Computed values

Within DFT-r2SCAN, interstitial N in rutile GeO2 (P42/mnm) is found to have a closest nitrogen–oxygen distance, charge state +3 of 1.39 angstrom.

N on O's site in rhombohedral BaTiO3 (R3m) was studied in DFT-HSE06, where its closest nitrogen–oxygen distance, charge state +2 equals 1.34 angstrom, its distance of the N atom from the lattice site, charge +2 equals 0.22 angstrom, its closest nitrogen–titanium distance, charge state -1 equals 1.84 angstrom and its distance of the N atom from the lattice site, charge -1 equals 0.06 angstrom.

Interstitial N in cubic Sc2O3 (Ia-3) was studied in DFT-HSE06, where its closest nitrogen–oxygen distance, charge state +3 equals 1.26 angstrom, its closest nitrogen–oxygen distance, charge state +2 equals 1.35 angstrom, its closest nitrogen–oxygen distance, charge state +1 equals 1.44 angstrom, its closest nitrogen–oxygen distance, charge state 0 equals 1.33 angstrom and its closest nitrogen–oxygen distance, charge state -1 equals 1.43 angstrom.